Calculated properties

Calculations on Ti2Pd6Pt (C2/m) with DFT (r2SCAN) yield a formation energy from the elements of -0.6 eV atom⁻¹.
Calculations on the sodium gallium tungsten oxide NaGaWO₅ (C2/c) with DFT (r2SCAN) yield a formation energy from the elements of -2.2 eV atom⁻¹.
Calculations on the barium strontium iron oxide Ba₄SrFe₃O₁₂ (Im-3m) with r²SCAN+U yield a formation energy from the elements of -2.2 eV atom⁻¹.
Calculations on the barium arsenide Ba₅As₄ (Cmce) with r²SCAN+rVV10 yield a formation energy from the elements of -1.4 eV atom⁻¹.
Calculations on the potassium thallium tin chloride K₂TlSnCl₅ (Cmc2₁) with r²SCAN+rVV10 yield a formation energy from the elements of -1.6 eV atom⁻¹.
With r²SCAN+rVV10, we obtain for Ba₃AsP (Cmmm) a formation energy from the elements of -1.2 eV atom⁻¹.
Calculations on La₂SeS (P4/mmm) with r²SCAN+rVV10 yield a formation energy from the elements of -2.4 eV atom⁻¹.
Calculations on Rb2Sc2UTe6 (C2/m) with r²SCAN+rVV10 yield a formation energy from the elements of -1.3 eV atom⁻¹.